SiMe3(OH) adsorbed on bare monoclinic ZrO2(-111), coverage 0.75 per nm², intact by ωB97M-V//r²SCAN+rVV10 (remark: not checked against measurements; at best metastable, as a reacted form is lower in r2SCAN+rVV10) → adsorption energy (negative if bound) -1.78 eV
O vacancy near the interfaces of HfO2 over SiO2 on Si(110), 0.2 Å into the amorphous SiO2 from interface 1, the upper (110) face of Si against SiO2, at a site bonded to 2 Si by TASK (remark: one site in one model; one charge is only metastable; the same calculation in HSE06 missed its lab check) → transition level above valence band of Si (+1/0) -2.71 eV, transition level above valence band of Si (0/-1) 3.29 eV